1. CrB-type CaSi, (0 0 1) slab, 3.9 Å film: DFT-PBE density of electronic states g(E) within roughly 0.2 eV on either side of the Fermi level 1.225 states/eV per atom